Calculated properties

Within PBEsol on r2SCAN+rVV10 geometries, a free-standing (001) slab of monoclinic (P21/c) ZrO2 with 2 cation layers (2 O removed per 27 Å² of each surface, with 2 F added in place of each) (remark: not checked against measurements; the bare film is only metastable) is found to have an energy of the exchange reaction between the bare film and HF, evolving H2O, per O replaced by 2 F (negative if exothermic) of -2.227 eV.